Simulation summary

WTi2IrO8 (space group #35)
functional: r2SCAN meta-GGA
E_form: -2.44 eV atom⁻¹

Ba2As3P3 (space group Cm)
functional: HSE06 hybrid DFT
E_form: -0.72 eV atom⁻¹

Mo3B4 (space group #71)
functional: optPBE-vdW
remark: doubtful: it includes the strain energy of another functional's geometry
E_form: -0.37 eV atom⁻¹

Cd4AlGa3As4S4 (space group #160)
functional: r2SCAN meta-GGA
E_form: -0.66 eV atom⁻¹

Al3In3Ga2P2As6 (space group #8)
functional: r2SCAN meta-GGA
E_form: -0.49 eV atom⁻¹

Mo3Si5C8 (space group #160)
functional: TPSS
remark: doubtful: it includes the strain energy of another functional's geometry
E_form: 0.10 eV atom⁻¹

Ca4Ag2BiSbS8 (space group #12)
functional: DFT (PBEsol)
E_form: -1.15 eV atom⁻¹

RbKAuAs (space group #40)
functional: r2SCAN meta-GGA
remark: doubtful: it includes the strain energy of another functional's geometry
E_form: -0.61 eV atom⁻¹

Pt3Cu (space group #166)
functional: N12
remark: doubtful: it includes the strain energy of another functional's geometry
E_form: -0.08 eV atom⁻¹

Zn8SeTe7 (space group Pmm2)
functional: DFT-LDA
E_form: -0.44 eV atom⁻¹

InHf2Zr3N4 (space group #12)
functional: PET-MAD-S 1.6 (machine-learned potential)
E_form: -1.06 eV atom⁻¹

Cu2SiSSe2 (space group #36)
functional: MS-PBEl
remark: doubtful: it includes the strain energy of another functional's geometry
E_form: -0.24 eV atom⁻¹

CuV2F12 (space group P-1)
functional: r2SCAN+D3(BJ)-ATM
remark: doubtful: it includes the strain energy of another functional's geometry
E_form: -2.72 eV atom⁻¹

FeCo6Ga3 (space group P21/m)
functional: HSE06 hybrid DFT
remark: doubtful: it includes the strain energy of another functional's geometry
E_form: -0.25 eV atom⁻¹

Au7Cu2 (space group #189)
functional: DFT (PBEsol)
E_form: 0.01 eV atom⁻¹

Cd2I3Br (space group #6)
functional: r2SCAN+D3(BJ)
E_form: -1.02 eV atom⁻¹

Sc8BiSbTe6 (space group #42)
functional: PET-OMat-S (machine-learned potential)
E_form: -1.09 eV atom⁻¹

AgCuAlGaSe4 (space group #6)
functional: PBEsol+D3(BJ)
E_form: -0.37 eV atom⁻¹

CuSnBiSe3 (space group #11)
functional: r2SCAN meta-GGA
E_form: -0.31 eV atom⁻¹

Cs2RuO2Cl4 (space group #139)
functional: SevenNet-0 (machine-learned potential)
E_form: -1.28 eV atom⁻¹

ZrPd2O6 (space group P-31m)
functional: AM05
remark: doubtful: it includes the strain energy of another functional's geometry
E_form: -1.33 eV atom⁻¹

ZrIrCuAl (space group #216)
functional: DFT-LDA
remark: doubtful: it includes the strain energy of another functional's geometry
E_form: -0.64 eV atom⁻¹

Sn3TeSeS4, 2D slab
functional: TPSS
E_form: -0.39 eV atom⁻¹

HfNbCN (space group #99)
functional: MACE-MPA-0 (machine-learned potential)
E_form: -1.12 eV atom⁻¹

TaSiC2 (space group Cm)
functional: r2SCAN+SOC
remark: doubtful: it includes the strain energy of another functional's geometry
E_form: -0.06 eV atom⁻¹

CaPb2O2Cl2 (space group #12), 2D slab, 1-layer slab
functional: rVV10
E_form: -1.84 eV atom⁻¹

TaSnS4 (space group #12), 2D slab, 1-layer slab
functional: rVV10
E_form: -0.70 eV atom⁻¹

SrNiSn3 (space group #107)
functional: r2SCAN meta-GGA
E_form: -0.45 eV atom⁻¹

Ti6Co7Al16 (space group Fm-3m)
functional: HSE06 hybrid DFT
E_form: -0.41 eV atom⁻¹

TaSn4S5Se5 (space group #8), 2D slab, 1-layer slab
functional: r2SCAN+rVV10
E_form: -0.53 eV atom⁻¹

Sn4Cd3HgS8 (space group #164)
functional: PET-OMat-S (machine-learned potential)
E_form: -0.22 eV atom⁻¹

CaBiS2Br (space group #12)
functional: HSE06 hybrid DFT
E_form: -1.34 eV atom⁻¹